First-principles data

At the r2SCAN ΔSCF on r2SCAN+rVV10 geometries level, a surface Ru atom (bonded to H, O and 9 Ru; 1.1 Å below the adsorbate-free surface's top heavy atom; one of 3 alike) beside reacted HCl (split into Cl (on Ru) and H (on Ru)) on O(2×2)/Ru(0001) surface with hcp-site O at 1/4 ML coverage (adsorbed at an areal density of 0.99/nm²) (remark: other products may be lower) shows an E$_{B}$(Ru 3d5/2) (E$_{F}$ = 0, calibrated to one experimental line) of 280.11 eV, a Ru 3d5/2 relative binding energy (substrate line set to zero) of 0.12 eV, an initial-state part of BE(Ru 3d5/2) − BE(substrate Ru 3d5/2) of 0.20 eV and a final-state contribution to the Ru 3d5/2 core-level shift relative to the substrate peak of -0.08 eV.